First-principles data

crystal; system; theory; remark; result
low-density non-crystalline InGaZnO4 (mass density 4.75 g/cm³); "O atom (bonded to 2 In, 1 Ga and 1 Zn; 3.53 Å from the defect) at two interstitial H from a split H2 (charge 0; as one H on metal and a hydroxyl; the metals nearest to either H are Zn at 1.9 Å, In at 1.9 Å, Ga at 2.4 Å, In at 2.5 Å and Zn at 3.2 Å)"; HSE06 on r²SCAN geometries; "such values missed their lab check; a learned potential made the glass"; ¹⁷O QCC (C_Q) 2.06 MHz
reaction MoH(cyclo[CCHCHCHCH])(CO)3* → MoH(CO)3* + cyclo[CCHCHCHCH]* on Mo(110); -; harmonic transition-state theory on r²SCAN+rVV10//rev-vdW-DF2; "the same calculation in rev-vdW-DF2 missed its lab check on barriers; an adsorbate's ring lies on the surface, and has nearly left its metal; the barrier may be far too high, as the path may not begin at the reactant's lowest pose"; "base-10 logarithm of the forward reaction rate constant in s⁻¹ at 200 °C 5.0; base-10 logarithm of the forward reaction rate constant in s⁻¹ at 300 °C 6.4; base-10 logarithm of the forward reaction rate constant in s⁻¹ at 400 °C 7.4"
MgO; Zn_i center, electrically neutral, 1x10^20 defects/cc; HSE06 (partly with r²SCAN force constants) + T-matrix and Boltzmann transport; the same calculation in r2SCAN missed its lab check; "average phonon-defect scattering rate at 2 THz 8.7 ns⁻¹; average phonon-defect scattering rate at 3 THz 420 ns⁻¹; average phonon-defect scattering rate at 4 THz 180 ns⁻¹; average phonon-defect scattering rate at 6 THz 300 ns⁻¹; average phonon-defect scattering rate at 8 THz 290 ns⁻¹; average phonon-defect scattering rate at 12 THz 310 ns⁻¹"
hydrolysis of the Ge–O bond in the SiGe cluster model Ge(SiH3)3-OH by H2O in aqueous solution; 3 additional explicit water molecules, pure water, direct pathway without an adduct; r²SCAN-D4/SMD//B3LYP-D4; "this method missed its lab check; the change with temperature is unreliable"; "log10 of the per-bond transition state theory rate in s⁻¹ at 80 °C in pure H2O -3.1; log10 of the per-bond transition state theory rate in s⁻¹ at 160 °C in pure H2O -1.7"
GaN; Sc_Ga–F_N complex, charge 0, atom: F with 2 Ga at 1.92 to 2.13 Å and 1 Sc at 2.05 Å, part of the defect; r²SCAN ΔSCF; such values missed their lab check, which had only other elements; "F 1s core-level shift with respect to F_N in the +2 charge state -1.67 eV; initial-state term of ΔEB(F 1s) (reference: F on the N site, defect charge +2) -1.95 eV; final-state contribution to the F 1s core-level shift relative to F on the N site in charge state +2 0.28 eV"
bare Cu(111); "C atom (in C2H6N; bonded to 3 H and N; one of 2 alike) of the adsorbed product of the step Ta(NMe2)5 → Ta(NMe2)4* + NMe2*, coverage 1.14 per nm²"; r²SCAN on r²SCAN+rVV10 geometries; the product may have lower forms; "ground-state Bader charge of C 0.38 e; CLS_max − CLS_min for C 1s over like atoms (initial state) 0.10 eV"
baddeleyite (ZrO2); Ir_Zr center, charge -2, spin 1/2, about C1 symmetry, nucleus: O with 1 Ir at 1.93 Å and 2 Zr at 2.03 to 2.14 Å, 1.93 Å from the atom with the most spin; HSE; this charge is never the stable one; atomic p spin population ρp (PAW sphere) 0.065 electrons
B in place of Si at the coincident-lattice interface between the Si-terminated (111) face of NiSi2 and the N-terminated (111) face of TiN; area per solute 0.88 nm², supercell with 7:12 surface cells, rotation angle 10.9°, in-plane strains in TiN of -2.8% and -2.8%; r²SCAN; "this method missed its lab check; an idealized interface, with no sites tried inside the TiN; the conductor would break within itself first; the fracture surfaces are metastable"; "solute-induced change in the work of separation per solute atom in the Rice-Wang model, solute on the NiSi2 side after fracture (negative = embrittling) 0.01 eV; ΔW_sep (solute on the NiSi2 fracture surface) 0.00 J m-2"
a 3-atom Rh cluster on bare IrO2(110); lowest heaped or upright form; r²SCAN+rVV10; "may include a change of the surface itself; the heaped form may be barely stable, or a saddle; the thin slab distorts"; "shortest Rh-Rh distance in the cluster 2.36 Å; shortest interatomic distance to O in the surface 2.15 Å; Σq_Bader over the cluster atoms 1.11 e; net spin magnetization of the cluster by Hirshfeld partitioning 4.4 μB; adhesion energy from a single-point free-cluster reference at the supported geometry (positive if bound) 5.92 eV"
Zn-Zr co-doped h-BN-like GaN (8.33% Zn, 8.33% Zr of cation sites), constrained to be planar; film constrained in plane to the (0001) net of the wurtzite phase, equibiaxial strain -2%, alloy modeled by one Ga40Zn4Zr4N48 SQS; DFT-LDA; not checked against measurements; "lattice constant a 3.133 Å; unit-cell edge c 5.226 Å"
amorphous In2O3; "In atom (with a share of the trapped electrons; neighbours O at 2.08, 2.09, 2.15 and 2.47 Å; nearest metal In at 2.82 Å; 4.18 Å from the defect) at interstitial H (charge -1; as a hydroxyl; nearest metals In at 2.5 Å, In at 2.6 Å, In at 2.8 Å, In at 2.9 Å and In at 3.3 Å)"; r²SCAN; "not checked against measurements; a learned potential made the glass; it may ionize in a larger cell; metals trap two of the electrons, and in HSE06 such forms are almost never as stable as charge +1; without the cell's charged background, about 0.2 eV higher per unit of positive charge; with the core hole its sign may differ"; "initial-state indium 1s core-electron binding energy minus its mean value in the film without defects 0.44 eV; initial-state In 1s core-level shift (CLS) from the same atom's binding energy in the pristine structure -0.12 eV"
aqueous cleavage of the Si-O bond of Si-OH at a bridgehead of the cage Si(OSiH2O)3SiH (a cluster model of SiO2) by water; microsolvated by 3 additional waters, in pure water, associative channel; PBE0-D3(BJ)/SMD//B3LYP-D4; "this method missed its lab check; the change with temperature is unreliable"; "log10 of the per-bond transition state theory rate in s⁻¹ at 80 °C in pure H2O -0.9; log10 of the per-bond transition state theory rate in s⁻¹ at 160 °C in pure H2O -0.2"